First-principles data

Q: What does RPBE on rescaled r2SCAN geometries give for Cl bound to the N vacancy in molybdenum nitride (MoN) [Pnma] (remark: not checked against measurements; the small cell strains the interstitial, raising its energy)?
A: The base-10 logarithm of the number of vacancies per host atom needed to bind half of the chlorine atoms at 100 °C is -48.9, the base-10 logarithm of the number of vacancies per host atom needed to bind half of the chlorine atoms at 400 °C is -27.1 and the base-10 logarithm of the number of vacancies per host atom needed to bind half of the chlorine atoms at 800 °C is -16.9.

Task: estimate the r2SCAN on HSE06 geometries result for a pair made of a Ti dopant on an Al site and a Hf dopant on an Al site in wurtzite AlN (charge -1, spin 3/2, about C1 symmetry, nucleus: Hf with 4 N at 2.02 to 2.15 Å, part of the defect, 2.75 Å from the atom with the most spin) (remark: hardly checked against measurements for such a metal; the ground state is unsure; the orbital term is left out, and may be large; the isotropic part lacks core polarization).
Answer: ¹⁷⁷Hf Fermi contact hyperfine interaction 49.9 MHz and axial part (A∥ − A_iso)/2 of the ¹⁷⁷Hf hyperfine tensor 9.13 MHz